Zr3NiBi [P21/m]
functional: r²SCAN
Zr 4d PDOS at EF (states/eV/Zr atom): 0.76
Ni 3d PDOS at EF (states/eV/Ni atom): 0.33
Bi 6s PDOS at EF (states/eV/Bi atom): 0.017
Bi 6p PDOS at EF (states/eV/Bi atom): 0.12

SrNiP [P63/mmc]
functional: r²SCAN
Sr 4d PDOS at EF (states/eV/Sr atom): 0.25
Ni 3d PDOS at EF (states/eV/Ni atom): 1.12
P 3p PDOS at EF (states/eV/P atom): 0.56

Chevrel-phase YMo6S8 [R-3]
functional: r²SCAN
Y 4d PDOS at EF (states/eV/Y atom): 0.14
Mo 4d PDOS at EF (states/eV/Mo atom): 0.64
S 3p PDOS at EF (states/eV/S atom): 0.17

Sr6PtAg2 [P21/c]
functional: r²SCAN
Sr 4d PDOS at EF (states/eV/Sr atom): 0.59
Pt 5d PDOS at EF (states/eV/Pt atom): 0.053
Ag 4d PDOS at EF (states/eV/Ag atom): 0.019

Fe2Pt8Ga [C2/m]
functional: r²SCAN
Fe 3d PDOS at EF (states/eV/Fe atom): 0.72
Pt 5d PDOS at EF (states/eV/Pt atom): 0.58
Ga 4s PDOS at EF (states/eV/Ga atom): 0.051
Ga 4p PDOS at EF (states/eV/Ga atom): 0.22

Y4Pd2Cu [R-3m]
functional: r²SCAN
Y 4d PDOS at EF (states/eV/Y atom): 0.71
Pd 4d PDOS at EF (states/eV/Pd atom): 0.10
Cu 3d PDOS at EF (states/eV/Cu atom): 0.13

In5Ga2Sn4 [P2/m]
functional: r²SCAN
In 5s PDOS at EF (states/eV/In atom): 0.11
In 5p PDOS at EF (states/eV/In atom): 0.29
Ga 4s PDOS at EF (states/eV/Ga atom): 0.12
Ga 4p PDOS at EF (states/eV/Ga atom): 0.27
Sn 5s PDOS at EF (states/eV/Sn atom): 0.078
Sn 5p PDOS at EF (states/eV/Sn atom): 0.41

Y4ScAl5 [P4/mmm]
functional: r²SCAN
Y 4d PDOS at EF (states/eV/Y atom): 0.42
Sc 3d PDOS at EF (states/eV/Sc atom): 0.54
Al 3p PDOS at EF (states/eV/Al atom): 0.13

La6CoIr2 [P21/c]
functional: r²SCAN
La 5d PDOS at EF (states/eV/La atom): 1.08
La 4f PDOS at EF (states/eV/La atom): 0.096
Co 3d PDOS at EF (states/eV/Co atom): 0.38
Ir 5d PDOS at EF (states/eV/Ir atom): 0.20

SrGa4Sn2 [C2/c]
functional: r²SCAN
Sr 4d PDOS at EF (states/eV/Sr atom): 0.13
Ga 4s PDOS at EF (states/eV/Ga atom): 0.053
Ga 4p PDOS at EF (states/eV/Ga atom): 0.16
Sn 5s PDOS at EF (states/eV/Sn atom): 0.049
Sn 5p PDOS at EF (states/eV/Sn atom): 0.25

TaPd5Pt6 [Immm]
functional: r²SCAN
Ta 5d PDOS at EF (states/eV/Ta atom): 0.38
Pd 4d PDOS at EF (states/eV/Pd atom): 1.00
Pt 5d PDOS at EF (states/eV/Pt atom): 1.02

MnRhZn6 [P-6m2]
functional: r²SCAN
Mn 3d PDOS at EF (states/eV/Mn atom): 0.42
Rh 4d PDOS at EF (states/eV/Rh atom): 0.52
Zn 3d PDOS at EF (states/eV/Zn atom): 0.008